Computed values

At the r2SCAN level, a neutral Ge vacancy in Ni4AlGe (Pmc21) (24-atom cell) shows an avg. 1NN radial relaxation around the defect (+ outward, − inward) of -0.055 Å and a maximum host-atom displacement of 0.219 Å.

At the HSE06 level, an ordered In0.2Al0.8As0.2Sb0.8(11-20) slab (No. 160) (d_slab = 8.7 Å) shows a calculated smallest direct gap of 1.793 eV.